With r²SCAN, we obtain for Ag<sub>2</sub>GaAlS<sub>4</sub> (space group I-4, #82) a bulk modulus of 69 GPa.
With r²SCAN, we obtain for the (001) surface plane of SrCoGa<sub>4</sub> (space group Pmma, #51) (spin polarization neglected) a work function of 2.68 eV.